Simulation summary

[r²SCAN+rVV10] single yttrium adatom on suspended monolayer HfSe2 (1T polytype) without defects, transition state for permeation through the layer (remark: the spin state depends on the k-mesh): μ_Y (Hirshfeld) = 0.01 Bohr magnetons, total magnetization = 1 Bohr magnetons
[r²SCAN molecular dynamics] clean Pt(111) surface, one impact of a neutral 6.8 eV Xe atom, 30° off-normal incidence, aimed along a line 0.83 Å from one top-layer Pt atom and 1.94 Å from another, substrate temperature 0 K, depths relative to the highest substrate atom, negative above it (remark: one trajectory, not a mean): projectile kinetic energy at 126.4 fs = 1.50 eV, projectile kinetic energy at 162.4 fs = 2.16 eV, projectile kinetic energy at 198.4 fs = 2.40 eV, projectile kinetic energy at 234.4 fs = 2.41 eV, projectile kinetic energy at 270.4 fs = 2.36 eV, projectile kinetic energy at 306.4 fs = 2.32 eV
[r²SCAN + SOC + a Boltzmann size-effect model] cubic AuGaLi2 (space group F-43m), single-crystalline, specularity parameter p = 0, average over crystal orientations (remark: not checked against measurements; its bulk resistivity comes from a calculation that missed its lab check): square-wire resistivity at 295 K and 5 nm linewidth = 26.6 μΩ-cm, square-wire resistivity at 295 K and 10 nm linewidth = 17.6 μΩ-cm, square-wire resistivity at 295 K and 20 nm linewidth = 13.1 μΩ-cm, square-wire resistivity at 295 K and 50 nm linewidth = 10.5 μΩ-cm
[r²SCAN+rVV10] (Y, Nb) co-doped monoclinic ZrO2 (P21/c) with 3.12% Y and 3.12% Nb on the cation sites, cell and ions relaxed to zero stress, single Zr30YNbO64 SQS cell: monoclinic angle β = 99.1 degrees, volume per cation = 35.06 Å³
[LAK on r²SCAN geometries] amorphous multicomponent oxide with In, Ga and Zn cations in a mole ratio of 10:1:1, nearest metal to an H on metal at an O vacancy holding two H (charge 0) (remark: such values missed their lab check, which had only other elements; a learned potential made the glass): ¹¹⁵In NMR quadrupolar coupling magnitude abs(C_Q), averaged over 7 In sites = 190 MHz, min abs(C_Q) for ¹¹⁵In over 7 sites where that atom is In = 76 MHz, maximum magnitude of the ¹¹⁵In quadrupolar coupling constant C_Q over 7 In sites = 312 MHz, 1σ scatter of absolute ¹¹⁵In C_Q values over 7 sites occupied by In = 87 MHz
[r²SCAN+rVV10//rev-vdW-DF2] the reaction CH2NH2* → CH2* + NH2* on Hf/N-terminated HfN(100) (remark: not checked against measurements; the program warned about an electronic state): energy change of the surface reaction, each species adsorbed on its own = -0.47 eV
[DD-r²SCAN] monoclinic HfO4Zr (space group Pc), oxygen vacancy defect, 2Hf+2Zr-coordinated O site (mean 2.19 Å), net spin polarization 0 μB in the 0 charge state and 1 μB in the -1 charge state, 0 state taken in its metastable configuration (remark: the host also self-traps holes; such values missed their lab check): free-to-bound emission linewidth at 0 K (hole capture in charge state -1) = 0.50 eV
[HSE06] ferroelectric orthorhombic O2Zr, interstitial potassium atom (remark: this charge state isn't settled): shortest K–O separation, defect charge -3 = 2.35 Å
[rev-vdW-DF2//r²SCAN+rVV10] otherwise H-passivated 4H-SiC(000-1) surface with bilayer-high steps, reaction H(g) + Cl* → HCl(g) (abstraction by a radical) at a surface Si atom at a step's edge, next to an H-covered Si atom, in-plane cell area 2.62 nm² (remark: r2SCAN+rVV10 missed its lab check on barriers): activation energy with respect to the adsorbed reactant = 0.29 eV, saddle-point energy relative to the separated reactants = 0.19 eV, barrier for the back reaction of the adsorbed products = 0.28 eV, energetic span of the reaction path, desorption included (largest rise from any state to a later one) = 0.29 eV
[RPBE//rev-vdW-DF2] surface reaction AlH(CH3)2Cl_ads → AlH(CH3)2_ads + Cl_ads on Al3Sc(111), Al/Sc termination (remark: no saddle, as the path falls straight to the products): energy of the highest point on the proposed path relative to the adsorbed reactant = 0.27 eV
[B2GP-PLYP-D3(BJ)//ωB97X-D3(BJ)] gas-phase dissociative ionization e⁻ + ZrF4(NMe3) → ZrF3(NMe3) + F⁺ + 2 e⁻ (remark: not checked against measurements): thermochemical onset at 0 K = 24.17 eV
[scalar-relativistic MP2] isolated neutral Sr–Hg atom pair, lowest electronic state found, relative to the separated-atom limit (remark: not checked against measurements): potential energy of interaction with the atoms 2.8 Å apart = 0.561 eV, potential energy of interaction with the atoms 3 Å apart = 0.231 eV, potential energy of interaction with the atoms 3.25 Å apart = 0.029 eV, potential energy of interaction with the atoms 3.5 Å apart = -0.055 eV
[r²SCAN+rVV10] W(110) with adsorbed N2H4 and no other surface species or termination layer, intact molecule, surface coverage 0.88 nm^-2 (remark: this method missed its lab check): E_slab+ads − E_slab − E_ads,free = -2.04 eV
[r²SCAN+rVV10//rev-vdW-DF2] the reaction HBr* → Br* + H* on Si-terminated C54-TiSi2(111) precovered with 18.4 Si per nm², 1.36 nm² cell (remark: the same calculation in rev-vdW-DF2 missed its lab check on clean surfaces' barriers; the surface itself rearranges; the layer rearranges into a lower form than its reference; an adsorbed state may be short-lived; the layer is metastable; a lower path, on which other bonds change too, may exist): barrier height from the adsorbed reactant to the transition state = 0.43 eV, ETS − E(separately adsorbed products) = 2.38 eV
[r2SCAN] amorphous InGaZnO4, O atom (bonded to 2 In and 1 Ga; 2.71 Å from the defect) at an O vacancy (charge +2; the missing O was bonded to 2 In and 1 Zn; nearest metals In at 2.2 Å, Ga at 2.4 Å, Zn at 2.7 Å, Ga at 3.0 Å and In at 3.0 Å) (remark: such values missed their lab check; a learned potential made the glass): ¹⁷O quadrupolar coupling constant C_Q = 4.50 MHz, quadrupolar asymmetry parameter ηQ = 0.77
[r²SCAN+rVV10] wurtzite-structure ZnO with 33.3% of its cation sites occupied by Mg, (0001) epitaxial film, +2% biaxial strain, alloy modeled by one Zn32Mg16O48 SQS: density (ρ) = 4.728 g/cm³, effective frequency of polar phonons polarized perpendicular to c = 429 cm^-1, ω_eff,∥ of the polar phonons (∥ c) = 377 cm^-1